{"compound": "InBaGe", "space_group": "P3m1, No. 156", "method": "r2SCAN meta-GGA", "bare conduction-electron plasma energy Ep [eV]": 3.37, "minimum unscreened ħω_p over polarizations [eV]": 3.30, "position of the lowest plasmon resonance [eV]": 10.67, "interband absorption onset energy [eV]": 0.50, "solar absorptance of an opaque sample [%]": 58, "luminous transmittance of a 10 nm thick film [%]": 33}
{"compound": "ZnPd2Ba2", "space_group": "C2/c, No. 15", "method": "r2SCAN meta-GGA", "bare conduction-electron plasma energy Ep [eV]": 2.79, "minimum unscreened ħω_p over polarizations [eV]": 2.18, "position of the lowest plasmon resonance [eV]": 21.17, "plasmonic FOM (−Re ε/Im ε) at 633 nm": 0.25, "solar absorptance of an opaque sample [%]": 47, "luminous transmittance of a 10 nm thick film [%]": 40}
{"compound": "Al4BeSc5", "space_group": "P4/mmm, No. 123", "method": "r2SCAN meta-GGA", "bare conduction-electron plasma energy Ep [eV]": 3.11, "minimum unscreened ħω_p over polarizations [eV]": 2.45, "position of the lowest plasmon resonance [eV]": 14.55, "solar absorptance of an opaque sample [%]": 45, "luminous transmittance of a 10 nm thick film [%]": 19, "spectral width of the hyperbolic regime [eV]": 0.00}
{"compound": "Zr2B", "space_group": "C2/m, No. 12", "method": "r2SCAN meta-GGA", "bare conduction-electron plasma energy Ep [eV]": 2.42, "minimum unscreened ħω_p over polarizations [eV]": 1.79, "position of the lowest plasmon resonance [eV]": 17.92, "plasmonic FOM (−Re ε/Im ε) at 633 nm": 0.15, "solar absorptance of an opaque sample [%]": 41, "luminous transmittance of a 10 nm thick film [%]": 22}
{"compound": "Lu2Ca", "space_group": "Fd-3m, No. 227", "method": "r2SCAN meta-GGA", "bare conduction-electron plasma energy Ep [eV]": 2.47, "position of the lowest plasmon resonance [eV]": 11.51, "plasmonic FOM (−Re ε/Im ε) at 633 nm": 0.51, "solar absorptance of an opaque sample [%]": 40, "luminous transmittance of a 10 nm thick film [%]": 34, "avg. Im ε_inter for λ from 800 to 2500 nm": 30}
{"compound": "Ba2RhPd3Ge4", "space_group": "P-4m2", "method": "r2SCAN meta-GGA", "bare conduction-electron plasma energy Ep [eV]": 4.37, "minimum unscreened ħω_p over polarizations [eV]": 2.57, "position of the lowest plasmon resonance [eV]": 12.27, "plasmonic FOM (−Re ε/Im ε) at 633 nm": 0.63, "solar absorptance of an opaque sample [%]": 39, "luminous transmittance of a 10 nm thick film [%]": 39}
{"compound": "GaIrLaCa", "space_group": "Amm2, No. 38", "method": "r2SCAN meta-GGA", "bare conduction-electron plasma energy Ep [eV]": 3.17, "minimum unscreened ħω_p over polarizations [eV]": 2.98, "position of the lowest plasmon resonance [eV]": 12.81, "plasmonic FOM (−Re ε/Im ε) at 633 nm": 0.05, "solar absorptance of an opaque sample [%]": 43, "luminous transmittance of a 10 nm thick film [%]": 26}
{"compound": "Ga2PtSr", "space_group": "Cmcm, No. 63", "method": "r2SCAN meta-GGA", "bare conduction-electron plasma energy Ep [eV]": 4.63, "minimum unscreened ħω_p over polarizations [eV]": 3.09, "position of the lowest plasmon resonance [eV]": 12.23, "plasmonic FOM (−Re ε/Im ε) at 633 nm": 0.44, "solar absorptance of an opaque sample [%]": 37, "luminous transmittance of a 10 nm thick film [%]": 27}
{"compound": "Y2Pt6Ge", "space_group": "P-3m1", "method": "r2SCAN meta-GGA", "bare conduction-electron plasma energy Ep [eV]": 3.75, "minimum unscreened ħω_p over polarizations [eV]": 3.52, "position of the lowest plasmon resonance [eV]": 12.16, "solar absorptance of an opaque sample [%]": 42, "luminous transmittance of a 10 nm thick film [%]": 22, "spectral width of the hyperbolic regime [eV]": 0.00}
{"compound": "Au3LaSi", "space_group": "I4mm, No. 107", "method": "r2SCAN meta-GGA", "bare conduction-electron plasma energy Ep [eV]": 4.95, "minimum unscreened ħω_p over polarizations [eV]": 4.82, "position of the lowest plasmon resonance [eV]": 11.49, "plasmonic FOM (−Re ε/Im ε) at 633 nm": 0.75, "solar absorptance of an opaque sample [%]": 38, "luminous transmittance of a 10 nm thick film [%]": 35}
{"compound": "HfTi3Zn2", "space_group": "P4mm", "method": "r2SCAN meta-GGA", "bare conduction-electron plasma energy Ep [eV]": 3.71, "minimum unscreened ħω_p over polarizations [eV]": 2.96, "position of the lowest plasmon resonance [eV]": 15.30, "solar absorptance of an opaque sample [%]": 45, "luminous transmittance of a 10 nm thick film [%]": 17, "spectral width of the hyperbolic regime [eV]": 0.00}
{"compound": "Sc2Cu3Au", "space_group": "P4mm", "method": "r2SCAN meta-GGA", "bare conduction-electron plasma energy Ep [eV]": 4.24, "minimum unscreened ħω_p over polarizations [eV]": 3.47, "position of the lowest plasmon resonance [eV]": 12.02, "solar absorptance of an opaque sample [%]": 50, "luminous transmittance of a 10 nm thick film [%]": 25, "spectral width of the hyperbolic regime [eV]": 0.00}
{"compound": "Ga2Au5Cu4", "space_group": "C2/m, No. 12", "method": "r2SCAN meta-GGA", "bare conduction-electron plasma energy Ep [eV]": 6.44, "minimum unscreened ħω_p over polarizations [eV]": 6.19, "plasmonic FOM (−Re ε/Im ε) at 633 nm": 1.3, "solar absorptance of an opaque sample [%]": 24, "luminous transmittance of a 10 nm thick film [%]": 32, "spectral width of the hyperbolic regime [eV]": 0.00}
{"compound": "Ag5Ca4Ba", "space_group": "P4/mmm, No. 123", "method": "r2SCAN meta-GGA", "bare conduction-electron plasma energy Ep [eV]": 4.79, "minimum unscreened ħω_p over polarizations [eV]": 4.26, "position of the lowest plasmon resonance [eV]": 7.13, "plasmonic FOM (−Re ε/Im ε) at 633 nm": 0.50, "solar absorptance of an opaque sample [%]": 33, "luminous transmittance of a 10 nm thick film [%]": 44}
{"compound": "Sn3RuBa", "space_group": "I4mm, No. 107", "method": "r2SCAN meta-GGA", "bare conduction-electron plasma energy Ep [eV]": 3.24, "minimum unscreened ħω_p over polarizations [eV]": 3.03, "position of the lowest plasmon resonance [eV]": 11.63, "plasmonic FOM (−Re ε/Im ε) at 633 nm": 0.15, "solar absorptance of an opaque sample [%]": 45, "luminous transmittance of a 10 nm thick film [%]": 32}
{"compound": "BaAu6Ge2", "space_group": "P4/mmm", "method": "r2SCAN meta-GGA", "bare conduction-electron plasma energy Ep [eV]": 4.95, "position of the lowest plasmon resonance [eV]": 11.23, "plasmonic FOM (−Re ε/Im ε) at 633 nm": 0.24, "solar absorptance of an opaque sample [%]": 37, "luminous transmittance of a 10 nm thick film [%]": 22, "spectral width of the hyperbolic regime [eV]": 0.00}